Computed values

Compound & System & Method & Remark & Result \\
\hline
bare TiN(100) & reaction [C2H5S]* + MoO2Cl2 → Cl* + [C2H5S]MoO2Cl at a full inhibitor layer of ethanethiol (bound by EtSH → C2H5S* + ½ H2; 5.0 per nm²), 1.78 nm² cell & optB88-vdW//r²SCAN+rVV10 & not checked against measurements; other bonds change too & overall reaction energy, separated reactants to separated products 0.08 eV \\
the gas-phase dissociative electron attachment e⁻ + GaCl2(OCH2CF3) → GaCl(OCH2CF3) + Cl⁻ & - & ωB97M-V//ωB97X-D3(BJ) & not checked against measurements & thermochemical threshold at 0 K 0.63 eV \\
EtSH adsorbed on β-Si3N4(0001) with 6.0 F and 6.0 NH per nm² & molecularly adsorbed at 0.67 per nm² & CCSD(T)-corrected RPA+rSE//r²SCAN+rVV10 & not checked against measurements & adsorption energy (negative if bound) -0.41 eV \\
NiAl(110), Al/Ni-terminated: CCCC* → 2 C2* & - & optB88-vdW//rev-vdW-DF2 & not checked against measurements & reaction energy with each species adsorbed separately -0.71 eV \\